First-principles data

Within DFT (r2SCAN), Cl interstitial in amorphous InGaZnO4 (site where the -1 charge state is a chloride anion, Cl coordinated to one Zn at 2.42 Å and two In at 2.95 and 2.96 Å, EF at the conduction band edge, with respect to 1/2 Cl2) (remark: a learned potential made the glass; not checked against measurements; one site in one model) is found to have a charged-state formation energy (q = -1) of -0.34 eV.